Simulation summary

We ran vdW-DF-C09 on the (010) surface of Ba2CaAg2S4 in C2/m (8.1 Å film) and found that its calculated minimum direct band gap is 1.282 eV. When the (010) surface of Ag2SiTe3 in P21/c (10.9 Å film) is calculated with DFT-HSE06, the calculated minimum direct band gap is 1.513 eV. When a neutral niobium-site vacancy (next to 3 Nb, 12 V and 1 Zr) in ZrNb3V8 in P3m1, no. 156 (36-site supercell) is calculated with r2SCAN+D3(BJ), the DOS within ~0.4 eV of E_F is 1.184 states/eV per atom. When Ba4FeCuO4F4 in Cmmm, no. 65 is calculated with N12 (remark: doubtful: it includes the strain energy of another functional's geometry), the excess enthalpy over a mechanical mixture of I4/mmm Ba2CuO2F2 and I4/mmm Ba2FeO2F2 is -34.63 meV/atom. When a neutral Li interstitial in Sn3Br2I4 in P-3m1 (36-atom cell) is calculated with DFT-HSE06, the calculated max. energy gap near E_F is 2.241 eV and the calculated E_LUMO − E_HOMO is 0.000 eV. We ran DFT-r2SCAN on a neutral copper-site vacancy (next to 9 Cu and 3 Ge) in Cu5Ge in R32, no. 155 (24-site supercell) and found that its average displacement of first-nearest-neighbor atoms away from the defect site is -0.030 Å and its largest displacement of a host atom is 0.066 Å. When CdZnGeO4 in Cm, no. 8 is calculated with AM05 (remark: doubtful: it includes the strain energy of another functional's geometry), the formation enthalpy is -1.35 eV/atom. We ran DFT-PBEsol on the (1 0 0) Cs2AuH5 surface in I4mm, no. 107 (15.5 Å thick) and found that its calculated minimum direct band gap is 1.276 eV. Experimentally, Ho2O3 (Ia-3) has a band gap of 5.3 eV. When hexagonal holmium sesquioxide is calculated with PBEsol+SOC (remark: not the ground state), the calculated band gap is 0.27 eV. When the (0001) Ir3Rh surface in P63/mmc, no. 194 (11.0 Å thick) is calculated with HSEsol, the work function is 5.74 eV. We ran PET-OMAD-S (machine-learned potential) on a gallium dopant on an aluminum site (5-fold site) in Ba2MgAl3Ge4 in C222, no. 21 (1 out of 9) and found that its substitutional energy is 0.00 eV. We ran DFT-r2SCAN on the (11-20) Co3AgCu2 surface in P3m1, no. 156 (5.1 Å thick) and found that its mean nearest-neighbour distance is 2.407 Å, its geometric slab thickness excluding atomic radii is 4.487 Å and its shortest interatomic distance is 2.301 Å. We ran DFT-HSE06 on a hafnium dopant on a scandium site (16-fold site) in Sc3Pt7Si4 in P-1, no. 2 (1 out of 6) and found that its DOS within ~0.4 eV of E_F is 0.312 states/eV per atom. We ran HISS on the (1 0 1) CaAu4Ag2 surface in I4/mmm, no. 139 (12.8 Å thick) and found that its calculated band gap is 0.00 eV. When neutral hafnium on the zinc site (site 2 of 2) in Hf4CuZn3 in P4/mmm, no. 123 (32-site supercell) is calculated with DFT-r2SCAN, the average displacement of first-nearest-neighbor atoms away from the defect site is 0.048 Å and the largest displacement of a host atom is 0.198 Å. We ran PET-OMat-S (machine-learned potential) on a ruthenium dopant on an indium site in Cu3Au-type Ni3In (1 out of 8) and found that its substitutional energy is 0.53 eV. When the (100) surface of MnFeSi2 in P21 (13.3 Å film) is calculated with DFT-r2SCAN, the DOS within ~0.2 eV of E_F is 0.505 states/eV per atom, the spin polarization ratio near the Fermi energy is -45.56 % and the maximum local spin moment is 3.224 Bohr magnetons. We ran DFT-HSE06 on ThPtAl in P-62m, no. 189 and found that its DOS within ~0.2 eV of E_F is 0.342 states/eV per atom. When a beryllium dopant on an oxygen site in 2H-barium nickel trioxide in P63/mmc, no. 194 (1 out of 18) is calculated with PBEsol+DMFT, the largest persistent d-electron local moment in the paramagnet is 0.903 Bohr magnetons and the highest instantaneous on-site magnetic moment of the d electrons is 1.333 Bohr magnetons. We ran HISS on the (100) surface of Ba8Ca in I4/mmm (12.8 Å film) (remark: doubtful: it includes the strain energy of another functional's geometry) and found that its specific surface energy is 0.38 J/m^2. We ran DFT-HSE06 on an arsenic dopant on a nitrogen site (next to 3 Mo and 3 V) in V3Mo5N8 in P-3m1, no. 164 (1 out of 16) and found that its DOS within ~0.4 eV of E_F is 0.346 states/eV per atom. We ran DFT-PBEsol on the (010) surface of BaCaZnAs2 in Cmc21 (8.5 Å film) and found that its calculated band gap is 0.28 eV. We ran DFT-PBEsol on the (1 0 0) Y2Pd2In surface in P4/mbm, no. 127 (3.8 Å thick) and found that its DOS within ~0.2 eV of E_F is 0.749 states/eV per atom. When Ni4Cu5 in I4/mmm, no. 139 is calculated with DFT-PBEsol, the DOS within ~0.2 eV of E_F is 1.109 states/eV per atom, the spin polarization ratio near the Fermi energy is -22.29 %, the polycrystalline shear modulus in the Voigt-Reuss-Hill approximation is 74.69 GPa, the isotropic Young's modulus in the Voigt–Reuss–Hill (VRH) scheme is 198.7 GPa, the elastic constant C11 is 326.6 GPa and the elastic constant C12 is 92.04 GPa.